According to DFT (LDA), perovskite-phase SrTiO3 with Zn occupying 1 of the Sr sites in 8 formula units (stress-free, space group Amm2, pseudocubic axes a ≤ b ≤ c, single domain at 0 K and fixed strain) (remark: the same calculation in r2SCAN+rVV10 missed its lab check; the cell is polar, so this may be a frozen ferroelectric's response; omits the quantum motion that keeps real SrTiO3 non-polar) has a lowest eigenvalue of ε(0) of 39.6, a median eigenvalue of the static permittivity tensor εs of 65.7 and a largest principal static dielectric constant of 141. According to DFT (LDA), LaErO3 (perovskite) (stress-free, space group Pnma, pseudocubic axes a ≤ b ≤ c, single domain at 0 K and fixed strain) has a lowest eigenvalue of ε(0) of 27.1, a median eigenvalue of the static permittivity tensor εs of 30.8 and a largest principal static dielectric constant of 46.7. At the DFT (LDA) level, anatase TiO2 with 1 V for Ti and 1 N for O in 8 formula units (lowest arrangement found, stress-free, space group Cm, the ideal anatase cell's axes a ≤ b, single domain at 0 K and fixed strain) (remark: the same calculation in r2SCAN+rVV10 missed its lab check) shows a lowest eigenvalue of ε(0) of 27.4, a median eigenvalue of the static permittivity tensor εs of 49.9 and a largest principal static dielectric constant of 50.4. According to DFT-PBEsol, a rutile cell of 8 TiO2 formula units in which 1 Be and 2 Sb occupy Ti sites (lowest arrangement found, stress-free, space group P1, the ideal rutile cell's axes a ≤ b, single domain at 0 K and fixed strain) (remark: the same calculation in r2SCAN+rVV10 missed its lab check; the rutile cell is partly reconstructed; the cell is polar, so this may be a frozen ferroelectric's response; undoped rutile TiO2 comes out much too soft) has a lowest eigenvalue of ε(0) of 25.1, a median eigenvalue of the static permittivity tensor εs of 40.3 and a largest principal static dielectric constant of 51.6. At the r²SCAN+rVV10 with PBEsol's Born charges and ε∞ level, anatase TiO2:Ce (1 Ce_Ti per 16 f.u.) (stress-free, space group C2, the ideal anatase cell's axes a ≤ b, single domain at 0 K and fixed strain) (remark: this method missed its lab check; the cell is polar, so this may be a frozen ferroelectric's response) shows a lowest eigenvalue of ε(0) of 30.3, a median eigenvalue of the static permittivity tensor εs of 73.9 and a largest principal static dielectric constant of 79.9. According to DFT-PBEsol, the layered Ruddlesden-Popper perovskite Sr4Hf3O10 (stress-free, space group P21/c, the ideal Ruddlesden-Popper cell's axes a ≤ b, single domain at 0 K and fixed strain) (remark: the Ruddlesden-Popper cell can't hold tilts that may lower it) has a lowest eigenvalue of ε(0) of 20.1, a median eigenvalue of the static permittivity tensor εs of 25.7 and a largest principal static dielectric constant of 32.9. At the r²SCAN+rVV10 with PBEsol's Born charges and ε∞ level, a rutile cell of 16 TiO2 formula units in which hafnium replaces 1 of the titanium atoms (stress-free, space group Fmmm, the ideal rutile cell's axes a ≤ b, single domain at 0 K and fixed strain) (remark: this method missed its lab check; a very soft mode makes the permittivity uncertain along one axis; functionals disagree over twofold along one direction; functionals disagree on whether it's polar; undoped rutile TiO2 comes out much too soft) shows a lowest eigenvalue of ε(0) of 480, a median eigenvalue of the static permittivity tensor εs of 910 and a largest principal static dielectric constant of 1120. According to DFT (LDA), TiO2 (rutile) ((110) film at -1% biaxial strain, space group Cmmm, the ideal rutile cell's axes a ≤ b, single domain at 0 K and fixed strain) (remark: the same calculation in r2SCAN+rVV10 missed its lab check; its symmetry isn't settled; undoped rutile TiO2 comes out much too soft) has a lowest eigenvalue of ε(0) of 91.2, a median eigenvalue of the static permittivity tensor εs of 220 and a largest principal static dielectric constant of 305.